With HSE06 hybrid DFT, we obtain for ZrSSe [P6₃mc] (in the unit cell of SnSSe) a calculated direct band gap of 2.048 eV. With LAK, we obtain for SnGe2SiSe8 [P-4] (-0.5% biaxial strain in the (100) plane) a calculated direct band gap of 2.378 eV. Calculations on CS14 [R-3m] with GW (G0W0@PBE) yield a calculated direct band gap of 4.369 eV. With r2SCAN meta-GGA, we obtain for ScSiNO₂ [Imma] a calculated direct band gap of 1.899 eV. Calculations on MgNa₂SnSe₄ [I4̄] with HSE06 hybrid DFT yield a calculated direct band gap of 2.767 eV and a directionally averaged hole effective mass (harmonic mean) of 0.647 m_0. Calculations on C₄H₁₂Al₂B₁₂Cl₁₂ [P2₁/c] (pressurized to 1 GPa) with HSE06+D3 yield a calculated direct band gap of 4.456 eV. With RS-DDH, we obtain for ZrGe₂O₆ [P3̄1m] a calculated direct band gap of 5.941 eV. Calculations on Pb₅GeO₈ [P1̄] with DD-r²SCANH yield a calculated direct band gap of 3.790 eV. With DFT (PBEsol), we obtain for Ba₃Ga₂O₆ [I4/mmm] (pressurized to 10 GPa) a calculated direct band gap of 1.780 eV. With HSE06 hybrid DFT, we obtain for C₈H₄Cr₂S₈P₂ [Cmce] a calculated direct band gap of 2.021 eV and a directionally averaged hole effective mass (harmonic mean) of 1.217 m_0. With PBE0@PBE, we obtain for SrCaZr2O6 [I-42m] a calculated direct band gap of 6.404 eV. With HISS, we obtain for Ge₅S₃Te₂ [Immm] a calculated direct band gap of 0.317 eV. Calculations on K2SnAs2 [Ibam] with DD-r²SCANH yield a calculated direct band gap of 2.126 eV. Calculations on CoAsO4 [P2/m] with evGW0@PBEsol yield a calculated direct band gap of 3.021 eV. Calculations on C₇H₄Cl₂O [P2₁] (biaxially strained by -1.5% in the (001) plane) with r²SCAN+D4 yield a calculated direct band gap of 3.001 eV. With r²SCANh, we obtain for Ba5MgTe5S [Cm] a calculated direct band gap of 2.738 eV.